| crystal | space group | system | theory | remark | result | experimental value |
|---|---|---|---|---|---|---|
| (100) monoclinic Ba5Co5O14 surface | C2 | - | r2SCAN+U | with the H2O split | adsorption energy of H2O on a metal or metalloid ion -0.98 eV; adsorption energy of H2O on a metal or metalloid ion less that of NH3 -0.31 eV | - |
| rhombohedral GaMg8O32Sc15 | R-3m | - | r2SCAN0 | - | density 3.68 g/cm³; energy above competing phases 55 meV/atom | - |
| tetragonal Ni5SiZn2 | I4/mmm | - | r2SCAN meta-GGA | - | bulk modulus 195 GPa | - |
| orthorhombic HfO4Sn | Cmmm | - | r2SCAN meta-GGA | - | binding energy of a hydrogen-like acceptor 165.6 meV; orbital radius of a hydrogen-like acceptor 2.9 Å; binding energy of a hydrogen-like donor 23.9 meV; orbital radius of a hydrogen-like donor 18.3 Å; static permittivity that screens a point charge 16.3 | - |
| (311) cubic GeSi7 surface | P-43m | - | r2SCAN meta-GGA | - | surface energy 1.45 J/m² | - |
| trigonal HfMo2O8 | P-31m | non-spin-polarized | r2SCAN+rVV10 | - | volume 15.1 Å³ per atom | - |
| ThSi | Pnma | - | r2SCAN+rVV10 | - | density 8.94 g/cm³; energy above competing phases -27 meV/atom; cohesive energy 6.31 eV/atom; states at Fermi level 0.55 per eV per atom | density = 9.03 g/cm³ |
| Cu7Au6 | R-3m | - | r2SCAN meta-GGA | - | volume 14.3 Å³ per atom | - |
| hexagonal BiCZr2 | P63/mmc | - | r2SCAN, with faces that a learned potential relaxed and DFT didn't | - | formation energy of a 5 nm particle, from slabs that a learned potential relaxed and DFT didn't -0.525 eV per atom | - |
| orthorhombic Al7Cu5Th | Imm2 | - | r2SCAN meta-GGA | - | magnetic moment 0.00 μB per atom | - |
| triclinic O6SbTaTi | P-1 | - | r2SCAN meta-GGA | - | density 6.70 g/cm³; energy above competing phases 8 meV/atom; cohesive energy 6.27 eV/atom | - |
| orthorhombic Mg2S2SeZn | Cmc21 | - | r2SCAN+rVV10 | - | calculated least direct gap 3.37 eV | - |
| Dy2InSe | P63/mmc | - | r2SCAN meta-GGA | 4f moments left out | magnetic moment 0.00 μB per atom | - |
| BiO(NO3) | Aem2 | - | r2SCAN+D4 | - | density 5.99 g/cm³; energy above competing phases 39 meV/atom | BiO(NO3) (phase not stated): density = 4.93 g/cm³ (298 K) |
| (100) monoclinic Cu2HgS3SeSn surface | Cm | - | r2SCAN meta-GGA | - | surface energy 0.42 J/m² | - |
| rhombohedral O9P4 | R-3c | - | an optimally tuned hybrid | - | calculated band gap 9.12 eV | - |
| rhombohedral CoGaLa2O6 | R-3 | - | r2SCAN+rVV10, averaged at 300 K | - | mean hole mass 4.53 mₑ | - |
| Pd3Ag5 | R-3m | (21-31) surface | r2SCAN meta-GGA | - | surface energy 1.29 J/m² | - |
| cadmoselite (CdSe) | - | (10-10) face | DD-RSH-CAM, as a correction to r2SCAN | - | electron affinity by DD-RSH-CAM 4.56 eV; ionisation energy by DD-RSH-CAM at the most stable face 6.62 eV | CdSe (wurtzite, P63mc): electron affinity = 4.95 eV (300 K), ionisation energy = 6.62 eV (photothreshold) |
| In31TiTe16S32 | P1 | - | r2SCAN+rVV10 | - | largest atomic moment 0.74 μB; magnetisation 0.00 T; lead of parallel spins over the best other order -8 meV per magnetic atom | - |
| orthorhombic Ba2InSbTe5 | Pnma | - | r2SCAN meta-GGA | - | magnetic moment 0.00 μB per atom | - |
| luzonite-type Ga3InP4 | P-43m | - | HSE06 hybrid DFT | - | calculated least direct gap 2.08 eV; calculated band gap with spin-orbit coupling 2.05 eV | - |
| orthorhombic AlO32Sn15 | Fmmm | - | B3LYP | - | formation energy -1.69 eV per atom | - |
| (001) triclinic F48In8MnP7 surface | P1 | - | r2SCAN meta-GGA | perhaps lowered by a distortion | surface energy 0.13 J/m² | - |